DFT results

HSE06 predicts that the N–vacancy complex (NO–VO) in ZrSiO4 [I4_1/amd] (charge +2, spin 1/2, about Cs symmetry, nucleus: N with 1 Si at 1.77 Å and 2 Zr at 2.23 to 2.28 Å, part of the defect and with the most spin) has an atomic p spin population ρp (PAW sphere) of 0.549 electrons. r²SCAN predicts that Pd incorporated on the Ga sublattice (PdGa) in GaP (remark: this charge state isn't settled) has a nearest-neighbour Pd–P distance, charge state +1 of 2.30 Å, a Pd off-site displacement, q = +1 of 0.18 Å, a nearest-neighbour Pd–P distance, charge state -1 of 2.33 Å and a Pd off-site displacement, q = -1 of 0.13 Å. RPBE on r2SCAN geometries predicts that the recoil ejection of Al from the surface of (111)-oriented aluminum with 29.0 × 10¹⁴ fluorine atoms/cm² added to its bare surface (kick along the outward normal to the Al atom, which has 6 Al-F and 3 Al-Al bonds to the surface and lies 0.98 Å below the highest atom, 0.83 nm² cell at 0 K) (remark: the same calculation in r2SCAN missed its lab check on differences between elements' cohesive energies) has an E_removal (neutral Al to infinite separation, unrelaxed) of 15.24 eV. PBE0-D3(BJ)/SMD//B3LYP-D4 predicts that the aqueous reaction HF + SiF3(CF3) → CHF3 + SiF4 (undissociated molecules at 1 mol/L in pure water, no explicit solvent) (remark: checked against only a few measurements; the continuum hydrates HF too weakly) has a ΔG of reaction (25 °C) of -177.1 kJ mol⁻¹. HSE06-D3(BJ)//r2SCAN+rVV10 predicts that the etch step (*N)2SiF2 + HF(g) + HF(g) → (*N)SiF3 + *NH + HF(g) (HF breaking the Si-N back bond, with a second HF as the proton's relay; once the site has reacted with 1 HF; the site also has a dative bond to *NH2) on β-Si3N4(0001) with 6.0 F and 6.0 NH per nm² (1.50 nm² cell) (remark: r2SCAN+rVV10 missed its lab check on barriers; a higher saddle may lie on the way; a lower path may exist) has an energy barrier from the adsorbed reactants to the transition state of 1.69 eV and a TS energy relative to isolated reactants of 0.67 eV. harmonic transition-state theory on RPBE//rev-vdW-DF2 predicts that the Rh(acac)3* → Rh(acac)2* + acac* step on rhodium (211) bearing 5.6 adsorbed NH per nm² (1.78 nm² cell, acac: acetylacetonate) (remark: any barrier to entering the layer is left out; DFT didn't follow the whole path; may be too fast, as any rise to the separated fragments isn't counted) has a common logarithm of the reaction probability per surface collision from the gas phase at 300 °C, layer blocking not included of -34.0. r2SCAN+rVV10 predicts that the etch reaction ZrF4(s) + 3 Hdmae(g) → ZrF(dmae)3(g) + 3 HF(g) (dmae = 2-dimethylaminoethoxide) of ZrF4 (bulk) [C2/c] has an overall reaction energy per atom removed of 2.63 eV. RPBE//r2SCAN+rVV10 predicts that the reaction Cl* + H* → HCl(g) (recombinative desorption) at facing atoms of two dimer rows (Ge-Cl and Ge-H) on otherwise uncovered germanium (001) surface with 2×1 periodicity (2.56 nm² supercell) (remark: r2SCAN+rVV10 missed its lab check on barriers) has a forward activation energy of 1.18 eV, a reverse reaction barrier relative to the adsorbed product state of 0.21 eV and an overall activation energy, largest rise from any state to a later one, with desorption included of 1.18 eV.